Calculated properties

Task: estimate the RPBE on r2SCAN+rVV10 geometries result for a ferroelectric Pca2_1 Hf$_{0.5}$Zr$_{0.5}$O$_{2}$(001) film sandwiched between Ti-terminated TiN(111) electrodes under short-circuit conditions (8 cation planes thick, ordered alloy, rock-salt TiN strained to fit the film, abrupt single-domain model, polarization counted from cubic fluorite, with 1/2 O added and 1/2 H added for each outermost cation at its top interface) (remark: not checked against measurements; such voltages were far off in lab checks, mostly with the wrong sign).
Answer: built-in bias V$_{bi}$ (TE minus BE electron barrier, D = 0) 0.25 V

Q: What does RPBE on r2SCAN+rVV10 geometries give for a shorted capacitor of polar (Pca21) Hf0.5Zr0.5O2 (111) between Ru(0001) electrodes (6 cation planes thick, ordered alloy, hcp Ru strained to fit the film, abrupt single-domain model, polarization counted from cubic fluorite, with W in place of the metal of the electrode's first plane at its top interface) (remark: not checked against measurements; such voltages were far off in lab checks, mostly with the wrong sign)?
A: The built-in bias V$_{bi}$ (TE minus BE electron barrier, D = 0) is -0.45 V.

Task: estimate the LDA on r2SCAN+rVV10 geometries result for an MFM capacitor of tetragonal (P4mm) PbZr$_{0.5}$Ti$_{0.5}$O$_{3}$ (001) with its TiN(001) top and bottom electrodes shorted (16 cation planes thick, ending in (Zr,Ti)O2 below and PbO above, ordered alloy, rock-salt TiN strained to fit the film, abrupt single-domain model) (remark: not checked against measurements; the electrode is strained by up to 5.5%; sensitive to spin; a band edge may be pinned at the Fermi level; carriers spilled into the film in r2SCAN+rVV10, so barriers and fields reflect a pinned band edge, not the interface; electrons in the film probably pin an interface's barrier; such voltages were far off in lab checks, mostly with the wrong sign).
Answer: built-in bias V$_{bi}$ (TE minus BE electron barrier, D = 0) 0.16 V

Q: What does RPBE on r2SCAN+rVV10 geometries give for the bottom Pt(111) / wurtzite Al$_{0.67}$Sc$_{0.33}$N (0001) / top W(110) capacitor at short circuit (8 cation planes thick, ordered alloy with zigzag chains of the rarer cation, fcc Pt and bcc W strained to fit the film, abrupt single-domain model) (remark: not checked against measurements; an electrode reconstructed; such voltages were far off in lab checks, mostly with the wrong sign)?
A: The built-in bias V$_{bi}$ (TE minus BE electron barrier, D = 0) is -0.69 V.

Task: estimate the PBEsol on r2SCAN+rVV10 geometries result for a ferroelectric Pca2_1 Hf$_{0.5}$Zr$_{0.5}$O$_{2}$(001) film sandwiched between O-terminated IrO$_{2}$(100) electrodes under short-circuit conditions (8 cation planes thick, ordered alloy, rutile IrO2 strained to fit the film, abrupt single-domain model, polarization counted from cubic fluorite, with 1/2 N added for each outermost cation at its top interface) (remark: not checked against measurements; an electrode reconstructed; such voltages were far off in lab checks, mostly with the wrong sign).
Answer: built-in bias V$_{bi}$ (TE minus BE electron barrier, D = 0) 0.38 V

Q: What does r2SCAN+rVV10 give for a shorted capacitor of polar (Pca21) Hf0.5Zr0.5O2 (001) between Mo(110) electrodes (8 cation planes thick, ordered alloy, bcc Mo strained to fit the film, single domain, polarization counted from cubic fluorite, with Sn in place of all the outermost cations at its top interface) (remark: not checked against measurements; an interface reacted; such voltages were far off in lab checks, mostly with the wrong sign)?
A: The built-in bias V$_{bi}$ (TE minus BE electron barrier, D = 0) is 0.53 V.

Q: What does PBEsol on r2SCAN+rVV10 geometries give for wurtzite Al$_{0.67}$Sc$_{0.33}$N(0001) sandwiched between short-circuited Ru(0001) electrodes (8 cation planes thick, ordered alloy with zigzag chains of the rarer cation, hcp Ru strained to fit the film, abrupt single-domain model, with 1/3 N removed for each outermost cation at its top interface) (remark: not checked against measurements; such voltages were far off in lab checks, mostly with the wrong sign)?
A: The built-in bias V$_{bi}$ (TE minus BE electron barrier, D = 0) is -0.45 V.

Task: estimate the r2SCAN+rVV10 result for a shorted capacitor of polar (Pca21) ZrO2 (001) on Ti-ended TiN(111) and under Mo(110) (8 cation planes thick, rock-salt TiN and bcc Mo strained to fit the film, abrupt single-domain model, polarization counted from cubic fluorite) (remark: not checked against measurements; a band edge is near the Fermi level in r2SCAN+rVV10, so carriers may spill into the film; electrons in the film probably pin an interface's barrier; such voltages were far off in lab checks, mostly with the wrong sign).
Answer: built-in bias V$_{bi}$ (TE minus BE electron barrier, D = 0) 0.93 V

Q: What does r2SCAN+rVV10 give for (001)-oriented polar orthorhombic Hf$_{0.5}$Zr$_{0.5}$O$_{2}$ (space group Pca2_1) between short-circuited (110)-oriented tungsten electrodes (8 cation planes thick, ordered alloy, bcc W strained to fit the film, abrupt single-domain model, polarization counted from cubic fluorite, with 1/2 O removed and 1/2 F added for each outermost cation at its top interface) (remark: not checked against measurements; such voltages were far off in lab checks, mostly with the wrong sign)?
A: The built-in bias V$_{bi}$ (TE minus BE electron barrier, D = 0) is -0.15 V.